Simulation summary

Q: What does DFT-r2SCAN give for an O atom (bonded to 2 In and 1 Zn; 3.52 Å from the defect) at an O vacancy holding one H (charge -1; as H on metal; the missing O was bonded to 1 In, 1 Ga and 1 Zn; nearest metals In at 1.8 Å, Zn at 1.9 Å, Ga at 2.1 Å, In at 2.7 Å and In at 3.5 Å) in non-crystalline InGaZnO₄ (remark: such values missed their lab check; a learned potential made the glass; it may ionize in a larger cell; metals trap two of the electrons, and in HSE06 such forms are almost never as stable as charge +1)?
A: The oxygen-17 quadrupolar coupling C_Q is 4.68 MHz and the quadrupole asymmetry parameter η is 0.08.